[rev-vdW-DF2] B₄PN₃ [Imm2] (remark: doubtful: the cell and its end members may not have kept one structure): BN–BP mixing energy (Fmm2 endmembers as reference) = 290.9 meV atom⁻¹
[LDA] In₇As₂Sb₅ [P1], Cd substituting for In (site 1 of 7), 1 in 14 (remark: doubtful: it includes the strain energy of another functional's geometry): substitution energy E_sub = 0.49 eV
[GGA-PBEsol] Cu₂ZnSiSTe₃ [Cm], Se substituting for Te (site 1 of 2), 1 in 12: substitution energy E_sub = -0.33 eV
[GGA-PBEsol] SrAgCuSi₂ [I4̄m2], Pt substituting for Ag, 1 in 5: substitution energy E_sub = -1.61 eV